Calculated properties

[LAK on r2SCAN geometries] amorphous InGaZnO4 generated with a cooling rate of 270 K/ps, O atom (bonded to 3 In and 1 Zn; 3.05 Å from the defect) at an O vacancy holding one H (charge +1; as H on metal; the missing O was bonded to 2 In and 2 Zn; nearest metals Zn at 1.7 Å, Zn at 2.0 Å, In at 2.1 Å, In at 3.0 Å and In at 3.5 Å) (remark: such values missed their lab check; a learned potential made the glass): ¹⁷O quadrupole coupling constant (C_Q) = -2.56 MHz